First-principles data

## Pb2SeTe in P4/nmm, (001) surface, 12.6 Å film
HSE12 results
ionization energy: 4.8 eV

## orthorhombic AlRu6Ti5 in Immm, (0 0 1) surface plane, 6.4 Å slab
HSE12s results
remark: doubtful: it includes the strain energy of another functional's geometry
specific surface energy: 3.3 J/m²